Simulation summary

At the r2SCAN on HSE06 geometries level, Ag on Zn's site next to Li on Zn's site in wurtzite ZnO in P63mc (charge 0, spin 1, about Cs symmetry, nucleus: Zn with 4 O at 1.92 to 2.01 Å, 3.34 Å from the atom with the most spin, mean of 2 alike) (remark: the isotropic part lacks core polarization) shows a ⁶⁷Zn isotropic hyperfine interaction A_iso of -5.04 MHz and an axial component (A∥ − A_iso)/2 of the ⁶⁷Zn hyperfine tensor of -0.71 MHz.